Computed values

YMgZn17 [R3m] / r2SCAN+rVV10 / crystallographic density D$_x$ 7.07 g/cm^3 / energy relative to the most stable decomposition products 23 meV/atom / cohesive energy per atom 1.98 eV/atom / total density of states (TDOS) at E$_F$ 0.22 per eV per atom
SbSc$_4$Te$_3$ [P6$_3$/mmc, No. 194] / r2SCAN / crystallographic density D$_x$ 5.53 g/cm^3 / energy relative to the most stable decomposition products -3 meV/atom / cohesive energy per atom 4.49 eV/atom / total density of states (TDOS) at E$_F$ 0.49 per eV per atom
cubic In$_2$O$_3$ / r2SCAN+rVV10 / crystallographic density D$_x$ 7.10 g/cm^3 / cohesive energy per atom 4.68 eV/atom [measured: density = 7.12 g/cm³ (bixbyite, theoretical density from X-ray cell), cohesive energy = 4.4626 eV per atom (cubic, 0 K)]
Rb2Zn3O4 [C2/c] / r2SCAN / crystallographic density D$_x$ 5.14 g/cm^3 / energy relative to the most stable decomposition products -29 meV/atom / cohesive energy per atom 3.46 eV/atom
scheelite O$_4$SrW [I4$_1$/a, No. 88] / PBEsol / crystallographic density D$_x$ 6.44 g/cm^3 / energy relative to the most stable decomposition products -93 meV/atom [measured: density = 6.35 g/cm³ (scheelite, calculated from X-ray cell)]
SrHfP2 [R-3m] / r2SCAN / crystallographic density D$_x$ 5.99 g/cm^3 / energy relative to the most stable decomposition products -57 meV/atom / cohesive energy per atom 5.13 eV/atom / total density of states (TDOS) at E$_F$ 0.09 per eV per atom
fluorite-type F$_2$Mg / r2SCAN / crystallographic density D$_x$ 3.47 g/cm^3 / cohesive energy per atom 4.84 eV/atom [measured: F2Mg (P42/mnm): density = 3.127 g/cm³ (298 K), cohesive energy = 336.82 kcal/mol (single crystal, atomization enthalpy at 298.15 K)]
chalcopyrite As$_2$GeMg / r2SCAN+rVV10 / crystallographic density D$_x$ 4.20 g/cm^3 / energy relative to the most stable decomposition products 12 meV/atom / cohesive energy per atom 3.35 eV/atom
HfSiW [Pnma, No. 62] / r2SCAN / crystallographic density D$_x$ 13.15 g/cm^3 / energy relative to the most stable decomposition products -34 meV/atom / cohesive energy per atom 6.99 eV/atom / total density of states (TDOS) at E$_F$ 0.36 per eV per atom
Sc3Au2Hg3 [P-62m] / r2SCAN / crystallographic density D$_x$ 11.38 g/cm^3 / energy relative to the most stable decomposition products -5 meV/atom / cohesive energy per atom 3.13 eV/atom / total density of states (TDOS) at E$_F$ 0.70 per eV per atom
Na3PtIn3O8 [R-3m] / r2SCAN / crystallographic density D$_x$ 6.30 g/cm^3 / energy relative to the most stable decomposition products 1 meV/atom / cohesive energy per atom 4.25 eV/atom
NbSiTi$_2$ [Cmcm, No. 63] / r2SCAN / crystallographic density D$_x$ 5.52 g/cm^3 / energy relative to the most stable decomposition products 26 meV/atom / cohesive energy per atom 5.63 eV/atom / total density of states (TDOS) at E$_F$ 0.66 per eV per atom
Lu11Y12ZrO26(O2)11 [P1] / r2SCAN / crystallographic density D$_x$ 7.12 g/cm^3 / energy relative to the most stable decomposition products 39 meV/atom / cohesive energy per atom 6.53 eV/atom
AlBi8Lu7O32 [No. 5] / B3LYP / crystallographic density D$_x$ 8.80 g/cm^3
Cd$_2$S$_3$Zn [Imm2, No. 44] / r2SCAN+rVV10 / crystallographic density D$_x$ 4.66 g/cm^3 / energy relative to the most stable decomposition products 11 meV/atom / cohesive energy per atom 3.10 eV/atom
O$_5$Sn$_2$W [P2$_1$/c, No. 14] / r2SCAN / crystallographic density D$_x$ 6.09 g/cm^3 / energy relative to the most stable decomposition products 8 meV/atom / cohesive energy per atom 5.45 eV/atom
ordered In$_{0.75}$Ga$_{0.25}$P [P-43m, No. 215] / r2SCAN+rVV10 / crystallographic density D$_x$ 4.64 g/cm^3 / energy relative to the most stable decomposition products 18 meV/atom / cohesive energy per atom 3.52 eV/atom
AsInTe$_3$ [R3m, No. 160] / r2SCAN+rVV10 / crystallographic density D$_x$ 5.84 g/cm^3 / energy relative to the most stable decomposition products 62 meV/atom / cohesive energy per atom 2.80 eV/atom
C$_2$Hf$_3$Tl [P6$_3$/mmc, No. 194] / r2SCAN+rVV10 / crystallographic density D$_x$ 13.35 g/cm^3 / energy relative to the most stable decomposition products -10 meV/atom / cohesive energy per atom 7.21 eV/atom / total density of states (TDOS) at E$_F$ 0.23 per eV per atom
AlN$_3$Ti$_2$V$_2$ [P6$_3$/mmc, No. 194] / r2SCAN / crystallographic density D$_x$ 5.14 g/cm^3 / energy relative to the most stable decomposition products 11 meV/atom / cohesive energy per atom 6.01 eV/atom / total density of states (TDOS) at E$_F$ 0.25 per eV per atom
In15RhGe16Te48 [P312] / r2SCAN+rVV10 / crystallographic density D$_x$ 5.98 g/cm^3 / energy relative to the most stable decomposition products 4 meV/atom / cohesive energy per atom 3.15 eV/atom
MnO$_3$Se [P2$_1$/c, No. 14] / r2SCAN+U / crystallographic density D$_x$ 4.17 g/cm^3 / energy relative to the most stable decomposition products -7 meV/atom
BaIr$_2$O$_6$ [R3, No. 146] / r2SCAN / crystallographic density D$_x$ 7.37 g/cm^3 / energy relative to the most stable decomposition products 44 meV/atom / cohesive energy per atom 5.09 eV/atom / total density of states (TDOS) at E$_F$ 0.29 per eV per atom
EuGaGe [P63/mmc] / r2SCAN / crystallographic density D$_x$ 7.04 g/cm^3 / energy relative to the most stable decomposition products -47 meV/atom / cohesive energy per atom 3.67 eV/atom / total density of states (TDOS) at E$_F$ 0.53 per eV per atom
B20 CrSi / r2SCANh / crystallographic density D$_x$ 5.33 g/cm^3 / energy relative to the most stable decomposition products 84 meV/atom [measured: density = 5.43 g/cm³ (cubic, theoretical density)]
Cu2HgSnTe3S [Cm] / r2SCAN+rVV10 / crystallographic density D$_x$ 6.53 g/cm^3 / energy relative to the most stable decomposition products 35 meV/atom / cohesive energy per atom 3.08 eV/atom / total density of states (TDOS) at E$_F$ 0.02 per eV per atom
Ba$_2$CuO$_4$Sc [P4/mmm, No. 123] / r2SCAN / crystallographic density D$_x$ 5.47 g/cm^3 / energy relative to the most stable decomposition products -41 meV/atom / cohesive energy per atom 5.72 eV/atom
GaNdSb$_2$ [I-42d, No. 122] / r2SCAN+rVV10 / crystallographic density D$_x$ 7.19 g/cm^3 / energy relative to the most stable decomposition products 44 meV/atom / total density of states (TDOS) at E$_F$ 0.22 per eV per atom [measured: GaNdSb2 (tetragonal, I41/amd): density = 7.209 g/cm³ (single crystal, calculated from X-ray cell)]
Ba$_2$Hf$_7$O$_{16}$ [R-3, No. 148] / r2SCAN / crystallographic density D$_x$ 9.17 g/cm^3 / energy relative to the most stable decomposition products 47 meV/atom / cohesive energy per atom 7.49 eV/atom
Bi$_{16}$Ca$_{16}$Mg$_7$Mn [P1, No. 1] / r2SCAN+rVV10 / crystallographic density D$_x$ 5.66 g/cm^3 / energy relative to the most stable decomposition products 6 meV/atom / cohesive energy per atom 3.19 eV/atom
SrAu2 [Imma] / LDA / crystallographic density D$_x$ 11.64 g/cm^3 / energy relative to the most stable decomposition products -48 meV/atom / total density of states (TDOS) at E$_F$ 0.29 per eV per atom
Al$_3$Nb$_4$Re [I4/mcm, No. 140] / r2SCAN / crystallographic density D$_x$ 8.02 g/cm^3 / cohesive energy per atom 5.83 eV/atom / total density of states (TDOS) at E$_F$ 0.43 per eV per atom